Computed values

Within r2SCAN, a (110) slab of orthorhombic VNiGe [Pnma] (film thickness 7.7 Å) is found to have a density of states N(E) averaged over approximately EF ± 0.2 eV of 0.875 states/eV per atom.

Within WC, a neutral N monovacancy (site 3 of 4) in trigonal TaMo4CN4 [P3m1] (40-atom simulation cell, with respect to the elemental phases) (remark: doubtful: it includes the strain energy of another functional's geometry) is found to have a formation enthalpy of 1.96 eV.

tetragonal Fe8GaSn5Ge2 [I4/mmm] was studied in PBEsol, where its formation energy from the elements equals 0.11 eV per atom.

Neutral interstitial H in trigonal CsGeO6I [P312] (27-atom host supercell) was studied in HSE06, where its theoretical largest energy gap near the Fermi level equals 1.853 eV, its theoretical energy separation between the highest filled and lowest empty states equals 1.493 eV, its net spin magnetization integrated over the cell equals 1 μB and its largest atomic spin magnetic moment equals 0.183 μB.

Within PBEsol, a (010) slab of monoclinic La3Co2Ge4 [C2/m] (film thickness 6.2 Å) is found to have a surface energy σ of 1.37 J m⁻².

A (110)-oriented film of CrAl (approximately 11 Å thick) was studied in PBEsol (remark: doubtful), where its magnetization M equals 0.22 Bohr magnetons per atom.

Within DD-r²SCANH, orthorhombic GaSe [Amm2] is found to have a theoretical bandgap energy of 2.07 eV. In the lab, GaSe (phase not stated) shows a band gap of 2.13 eV (low temperature, exciton energy plus binding energy, exciton spectroscopy).

Within r²SCAN+D3(BJ), a neutral Te-on-Se antisite defect (site 1 of 3) in trigonal Pt5S4Se3Te3 [P3m1] (45-atom simulation cell, with respect to the elemental phases) is found to have a formation enthalpy of 0.20 eV.